Calculated properties

According to r2SCAN, an In atom (neighbours O at 2.10, 2.14, 2.15, 2.20, 2.24 and 2.42 Å; nearest metal In at 3.15 Å; 2.69 Å from the defect) at interstitial H (charge +1; as a hydroxyl; nearest metals In at 2.6 Å, In at 2.7 Å, Zn at 3.0 Å, Zn at 3.6 Å and Zn at 3.8 Å) in underdense amorphous InGaZnO4 of density 4.75 g/cm³ (remark: not checked against measurements; a learned potential made the glass; without the cell's charged background, about 0.2 eV higher per unit of positive charge; with the core hole its sign may differ) has an In 1s BE shift (initial state only) vs. mean In BE of the defect-free film of 0.33 eV and a defect-induced initial-state shift in the In 1s binding energy of the same atom of 0.54 eV.
According to r2SCAN, an In atom (with a share of the trapped electrons; neighbours O at 2.09, 2.30 and 2.31 Å; nearest metal Zn at 2.66 Å; 1.48 Å from the defect) at an O vacancy (charge 0; the missing O was bonded to 2 In and 2 Zn; nearest metals In at 1.5 Å, Zn at 1.9 Å, In at 2.6 Å, Zn at 3.0 Å and Zn at 3.0 Å) in amorphous indium zinc oxide with an atomic In:Zn ratio of 1:2 (remark: not checked against measurements; a learned potential made the glass; with the core hole its sign may differ) has an In 1s BE shift (initial state only) vs. mean In BE of the defect-free film of 0.69 eV and a defect-induced initial-state shift in the In 1s binding energy of the same atom of 0.46 eV.
At the r2SCAN level, an In atom (bonded to 6 O; 2.53 Å from the defect) (the higher in shift of 2 such) at interstitial H (charge +1; as a hydroxyl; nearest metals In at 2.5 Å, In at 2.5 Å, In at 3.0 Å, In at 3.0 Å and In at 3.0 Å) in amorphous In-Ga-Zn oxide (In:Ga:Zn = 5:1:3) (remark: not checked against measurements; a learned potential made the glass; without the cell's charged background, about 0.2 eV higher per unit of positive charge; with the core hole its sign may differ) shows an In 1s BE shift (initial state only) vs. mean In BE of the defect-free film of -0.06 eV and a defect-induced initial-state shift in the In 1s binding energy of the same atom of -0.32 eV.
At the r2SCAN level, an In atom (bonded to 5 O and 1 H; to 6 O without the defect; 1.90 Å from the defect) at an O vacancy holding one H (charge +1; as H on metal; the missing O was bonded to 3 In and 1 Zn; nearest metals In at 2.1 Å, In at 2.3 Å, Zn at 2.4 Å, In at 2.7 Å and Zn at 3.1 Å) in amorphous In-Ga-Zn oxide (In:Ga:Zn = 4:2:3) (remark: not checked against measurements; a learned potential made the glass; without the cell's charged background, about 0.2 eV higher per unit of positive charge; with the core hole its sign may differ) shows an In 1s BE shift (initial state only) vs. mean In BE of the defect-free film of -0.08 eV and a defect-induced initial-state shift in the In 1s binding energy of the same atom of 0.47 eV.
According to r2SCAN, an In atom (bonded to 5 O; 2.81 Å from the defect) at an O vacancy holding one H (charge +1; as H on metal; the missing O was bonded to 2 In, 1 Ga and 1 Zn; nearest metals Ga at 2.0 Å, Zn at 2.2 Å, In at 2.4 Å, In at 2.6 Å and In at 2.8 Å) in a-In–Ga–Zn–O with cation ratio In:Ga:Zn = 4:1:1 (remark: not checked against measurements; a learned potential made the glass; without the cell's charged background, about 0.2 eV higher per unit of positive charge; with the core hole its sign may differ) has an In 1s BE shift (initial state only) vs. mean In BE of the defect-free film of 0.31 eV and a defect-induced initial-state shift in the In 1s binding energy of the same atom of 0.12 eV.
According to r2SCAN, an In atom (bonded to 5 O; to 6 O without the defect; 3.85 Å from the defect) at an O vacancy holding one H (charge -1; as H on metal; the missing O was bonded to 1 In, 1 Ga and 2 Zn; nearest metals Zn at 1.9 Å, Zn at 1.9 Å, In at 2.5 Å, Ga at 2.9 Å and In at 3.4 Å) in a-In–Ga–Zn–O with cation ratio In:Ga:Zn = 1:1:2 (remark: not checked against measurements; a learned potential made the glass; it may ionize in a larger cell; metals trap two of the electrons, and in HSE06 such forms are almost never as stable as charge +1; includes a lasting rearrangement of the glass; without the cell's charged background, about 0.2 eV higher per unit of positive charge; with the core hole its sign may differ) has an In 1s BE shift (initial state only) vs. mean In BE of the defect-free film of 0.10 eV and a defect-induced initial-state shift in the In 1s binding energy of the same atom of 0.13 eV.
According to r2SCAN, an In atom (bonded to 5 O; to 6 O without the defect; 2.50 Å from the defect) at an O vacancy (charge +2; the missing O was bonded to 4 In; nearest metals In at 2.3 Å, In at 2.5 Å, In at 2.6 Å, In at 2.7 Å and Zn at 3.2 Å) in amorphous indium zinc oxide with an atomic In:Zn ratio of 5:1 (remark: not checked against measurements; a learned potential made the glass; without the cell's charged background, about 0.2 eV higher per unit of positive charge; with the core hole its sign may differ) has an In 1s BE shift (initial state only) vs. mean In BE of the defect-free film of 0.42 eV and a defect-induced initial-state shift in the In 1s binding energy of the same atom of 0.28 eV.
According to r2SCAN, an In atom (bonded to 5 O and 1 H; to 5 O without the defect; 1.87 Å from the defect) at interstitial H (charge -1; as H on metal; nearest metals In at 1.9 Å, In at 1.9 Å, In at 2.7 Å, In at 2.7 Å and In at 3.4 Å) in glassy In2O3 (remark: not checked against measurements; a learned potential made the glass; usually not the lowest form at this charge; includes a lasting rearrangement of the glass; without the cell's charged background, about 0.2 eV higher per unit of positive charge; with the core hole its sign may differ) has an In 1s BE shift (initial state only) vs. mean In BE of the defect-free film of 0.56 eV and a defect-induced initial-state shift in the In 1s binding energy of the same atom of 0.31 eV.
According to r2SCAN, an In atom (bonded to 6 O; 2.64 Å from the defect) at interstitial H (charge -1; as a hydroxyl; nearest metals Ga at 2.4 Å, In at 2.5 Å, Ga at 2.6 Å, In at 2.6 Å and In at 2.7 Å) in amorphous In-Ga oxide (In:Ga = 2:1) (remark: not checked against measurements; a learned potential made the glass; metals trap two of the electrons, and in HSE06 such forms are almost never as stable as charge +1; without the cell's charged background, about 0.2 eV higher per unit of positive charge; with the core hole its sign may differ) has an In 1s BE shift (initial state only) vs. mean In BE of the defect-free film of 0.41 eV and a defect-induced initial-state shift in the In 1s binding energy of the same atom of 0.03 eV.
According to r2SCAN, an In atom (bonded to 4 O and 1 H; to 5 O without the defect; 1.86 Å from the defect) at an O vacancy holding one H (charge +1; as H on metal; the missing O was bonded to 1 In and 2 Ga; nearest metals Ga at 2.1 Å, In at 2.3 Å, Ga at 2.7 Å, Ga at 3.3 Å and In at 3.5 Å) in amorphous indium gallium oxide with an atomic In:Ga ratio of 3:1 (remark: not checked against measurements; a learned potential made the glass; without the cell's charged background, about 0.2 eV higher per unit of positive charge; with the core hole its sign may differ) has an In 1s BE shift (initial state only) vs. mean In BE of the defect-free film of 0.30 eV and a defect-induced initial-state shift in the In 1s binding energy of the same atom of 0.56 eV.
According to r2SCAN, an In atom (bonded to 5 O; 3.88 Å from the defect) at an O vacancy (charge +2; the missing O was bonded to 2 In and 1 Ga; nearest metals Ga at 1.9 Å, In at 2.2 Å, In at 2.2 Å, In at 3.4 Å and In at 3.8 Å) in a-In–Ga–Zn–O with cation ratio In:Ga:Zn = 3:1:1 (remark: not checked against measurements; a learned potential made the glass; includes a lasting rearrangement of the glass; without the cell's charged background, about 0.2 eV higher per unit of positive charge; with the core hole its sign may differ) has an In 1s BE shift (initial state only) vs. mean In BE of the defect-free film of -0.09 eV and a defect-induced initial-state shift in the In 1s binding energy of the same atom of 0.10 eV.
At the r2SCAN level, an In atom (with a share of the trapped electrons; neighbours O at 2.11, 2.14, 2.22 and 2.28 Å; nearest metal In at 3.09 Å; 3.44 Å from the defect) at interstitial H (charge -1; as a hydroxyl; nearest metals In at 2.5 Å, In at 2.6 Å, Zn at 2.6 Å, Zn at 2.7 Å and In at 2.9 Å) in amorphous In-Ga-Zn oxide (In:Ga:Zn = 5:1:6) (remark: not checked against measurements; a learned potential made the glass; it may ionize in a larger cell; metals trap two of the electrons, and in HSE06 such forms are almost never as stable as charge +1; includes a lasting rearrangement of the glass; without the cell's charged background, about 0.2 eV higher per unit of positive charge; with the core hole its sign may differ) shows an In 1s BE shift (initial state only) vs. mean In BE of the defect-free film of 0.38 eV and a defect-induced initial-state shift in the In 1s binding energy of the same atom of 0.56 eV.
According to r2SCAN, an In atom (bonded to 4 O and 1 H; to 5 O without the defect; 1.84 Å from the defect) at interstitial H (charge -1; as H on metal; nearest metals Zn at 1.7 Å, In at 1.8 Å, In at 3.1 Å, Zn at 3.1 Å and In at 3.3 Å) in amorphous In-Zn oxide (In:Zn = 1:1) (remark: not checked against measurements; a learned potential made the glass; usually not the lowest form at this charge; includes a lasting rearrangement of the glass; without the cell's charged background, about 0.2 eV higher per unit of positive charge; with the core hole its sign may differ) has an In 1s BE shift (initial state only) vs. mean In BE of the defect-free film of 0.03 eV and a defect-induced initial-state shift in the In 1s binding energy of the same atom of 0.17 eV.
According to r2SCAN, an In atom (bonded to 6 O; to 7 O without the defect; 2.60 Å from the defect) at interstitial H (charge +1; as a hydroxyl; nearest metals In at 2.5 Å, In at 2.6 Å, In at 2.7 Å, In at 2.9 Å and In at 3.1 Å) in amorphous In-Ga-Zn oxide (In:Ga:Zn = 10:1:1) (remark: not checked against measurements; a learned potential made the glass; includes a lasting rearrangement of the glass; without the cell's charged background, about 0.2 eV higher per unit of positive charge; with the core hole its sign may differ) has an In 1s BE shift (initial state only) vs. mean In BE of the defect-free film of 0.50 eV and a defect-induced initial-state shift in the In 1s binding energy of the same atom of 0.06 eV.
At the r2SCAN level, an In atom (bonded to 5 O; 3.42 Å from the defect) at an O vacancy holding one H (charge -1; as H on metal; the missing O was bonded to 4 Zn; nearest metals Zn at 1.8 Å, Zn at 1.9 Å, Zn at 2.1 Å, Zn at 2.7 Å and Zn at 3.1 Å) in amorphous indium zinc oxide with an atomic In:Zn ratio of 1:5 (remark: not checked against measurements; a learned potential made the glass; it may ionize in a larger cell; metals trap two of the electrons, and in HSE06 such forms are almost never as stable as charge +1; without the cell's charged background, about 0.2 eV higher per unit of positive charge; with the core hole its sign may differ) shows an In 1s BE shift (initial state only) vs. mean In BE of the defect-free film of 0.06 eV and a defect-induced initial-state shift in the In 1s binding energy of the same atom of -0.21 eV.
At the r2SCAN level, an In atom (bonded to 5 O; 2.47 Å from the defect) at an O vacancy holding two H (charge +2; as one H on metal and a hydroxyl; the missing O was bonded to 1 In and 3 Zn; nearest metals Zn at 1.7 Å, Zn at 2.2 Å, Zn at 2.2 Å, In at 2.5 Å and Zn at 3.0 Å) in a-In–Ga–Zn–O with cation ratio In:Ga:Zn = 2:1:3 (remark: not checked against measurements; a learned potential made the glass; without the cell's charged background, about 0.2 eV higher per unit of positive charge; with the core hole its sign may differ) shows an In 1s BE shift (initial state only) vs. mean In BE of the defect-free film of 0.20 eV and a defect-induced initial-state shift in the In 1s binding energy of the same atom of 0.18 eV.
According to r2SCAN, an In atom (with a share of the trapped electrons; neighbours O at 2.10, 2.20, 2.23 and 2.45 Å; nearest metal In at 2.93 Å; 1.74 Å from the defect) at an O vacancy holding one H (charge -1; as H on metal; the missing O was bonded to 3 In; nearest metals In at 1.7 Å, In at 1.9 Å, In at 2.4 Å, Ga at 3.4 Å and In at 3.4 Å) in amorphous In-Ga oxide (In:Ga = 1:1) (remark: not checked against measurements; a learned potential made the glass; metals trap two of the electrons, and in HSE06 such forms are almost never as stable as charge +1; without the cell's charged background, about 0.2 eV higher per unit of positive charge; with the core hole its sign may differ) has an In 1s BE shift (initial state only) vs. mean In BE of the defect-free film of 0.37 eV and a defect-induced initial-state shift in the In 1s binding energy of the same atom of 0.46 eV.
At the r2SCAN level, an In atom (with a share of the trapped electrons; neighbours O at 2.19, 2.20, 2.30, 2.32 and 2.32 Å; nearest metal In at 3.04 Å; 2.42 Å from the defect) at interstitial H (charge -1; as a hydroxyl; nearest metals In at 2.3 Å, Zn at 2.3 Å, In at 2.4 Å, In at 2.5 Å and In at 2.9 Å) in amorphous In-Zn oxide (In:Zn = 2:1) (remark: not checked against measurements; a learned potential made the glass; it may ionize in a larger cell; metals trap two of the electrons, and in HSE06 such forms are almost never as stable as charge +1; includes a lasting rearrangement of the glass; without the cell's charged background, about 0.2 eV higher per unit of positive charge; with the core hole its sign may differ) shows an In 1s BE shift (initial state only) vs. mean In BE of the defect-free film of 0.39 eV and a defect-induced initial-state shift in the In 1s binding energy of the same atom of 0.79 eV.
According to r2SCAN, an In atom (bonded to 6 O; 4.00 Å from the defect) at interstitial H (charge -1; as a hydroxyl; nearest metals Zn at 2.4 Å, In at 2.7 Å, In at 2.8 Å, Ga at 2.9 Å and In at 3.1 Å) in a-In–Ga–Zn–O with cation ratio In:Ga:Zn = 2:2:1 (remark: not checked against measurements; a learned potential made the glass; metals trap two of the electrons, and in HSE06 such forms are almost never as stable as charge +1; without the cell's charged background, about 0.2 eV higher per unit of positive charge; with the core hole its sign may differ) has an In 1s BE shift (initial state only) vs. mean In BE of the defect-free film of 0.15 eV and a defect-induced initial-state shift in the In 1s binding energy of the same atom of -0.19 eV.
At the r2SCAN level, an In atom (bonded to 5 O; to 6 O without the defect; 3.38 Å from the defect) at interstitial H (charge +1; as a hydroxyl; nearest metals In at 2.4 Å, In at 2.6 Å, In at 2.8 Å, In at 2.9 Å and In at 3.4 Å) in amorphous In-Ga-Zn oxide (In:Ga:Zn = 3:1:2) (remark: not checked against measurements; a learned potential made the glass; without the cell's charged background, about 0.2 eV higher per unit of positive charge; with the core hole its sign may differ) shows an In 1s BE shift (initial state only) vs. mean In BE of the defect-free film of 0.21 eV and a defect-induced initial-state shift in the In 1s binding energy of the same atom of 0.01 eV.
At the r2SCAN level, an In atom (bonded to 5 O; 3.83 Å from the defect) at an O vacancy holding one H (charge +1; as H on metal; the missing O was bonded to 1 In, 1 Ga and 1 Zn; nearest metals Ga at 1.7 Å, Zn at 2.1 Å, In at 2.1 Å, In at 3.6 Å and In at 3.8 Å) in a-In–Ga–Zn–O with cation ratio In:Ga:Zn = 2:1:1 (remark: not checked against measurements; a learned potential made the glass; without the cell's charged background, about 0.2 eV higher per unit of positive charge; with the core hole its sign may differ) shows an In 1s BE shift (initial state only) vs. mean In BE of the defect-free film of -0.01 eV and a defect-induced initial-state shift in the In 1s binding energy of the same atom of 0.03 eV.
According to r2SCAN, an In atom (bonded to 5 O; 3.01 Å from the defect) at interstitial H (charge -1; as a hydroxyl; nearest metals Zn at 2.3 Å, Zn at 2.4 Å, In at 2.7 Å, Zn at 2.7 Å and Zn at 2.8 Å) in amorphous indium zinc oxide with an atomic In:Zn ratio of 1:3 (remark: not checked against measurements; a learned potential made the glass; it may ionize in a larger cell; metals trap two of the electrons, and in HSE06 such forms are almost never as stable as charge +1; without the cell's charged background, about 0.2 eV higher per unit of positive charge; with the core hole its sign may differ) has an In 1s BE shift (initial state only) vs. mean In BE of the defect-free film of -0.05 eV and a defect-induced initial-state shift in the In 1s binding energy of the same atom of 0.09 eV.
According to r2SCAN, an In atom (neighbours O at 2.06, 2.11, 2.27 and 2.46 Å; H at 1.70 Å; nearest metal Ga at 3.28 Å; 1.7 Å from the defect) at an O vacancy holding one H (charge -1; as H on metal; the missing O was bonded to 3 In and 1 Ga; nearest metals Ga at 1.6 Å, In at 2.2 Å, In at 2.4 Å, In at 2.5 Å and Ga at 3.4 Å) in a-In–Ga–Zn–O with cation ratio In:Ga:Zn = 2:1:2 (remark: not checked against measurements; a learned potential made the glass; it may ionize in a larger cell; metals trap two of the electrons, and in HSE06 such forms are almost never as stable as charge +1; includes a lasting rearrangement of the glass; without the cell's charged background, about 0.2 eV higher per unit of positive charge; with the core hole its sign may differ) has an In 1s BE shift (initial state only) vs. mean In BE of the defect-free film of 0.00 eV and a defect-induced initial-state shift in the In 1s binding energy of the same atom of -0.35 eV.
According to r2SCAN, an In atom (bonded to 5 O; 3.89 Å from the defect) at an O vacancy holding two H (charge 0; as two H on metals; the missing O was bonded to 2 In, 1 Ga and 1 Zn; nearest metals In at 1.6 Å, Ga at 1.8 Å, Zn at 2.7 Å, In at 3.3 Å and Ga at 3.8 Å) in a-In–Ga–Zn–O with cation ratio In:Ga:Zn = 1:3:2 (remark: not checked against measurements; a learned potential made the glass; the structure isn't a minimum in HSE06; includes a lasting rearrangement of the glass; with the core hole its sign may differ) has an In 1s BE shift (initial state only) vs. mean In BE of the defect-free film of 0.01 eV and a defect-induced initial-state shift in the In 1s binding energy of the same atom of -0.07 eV.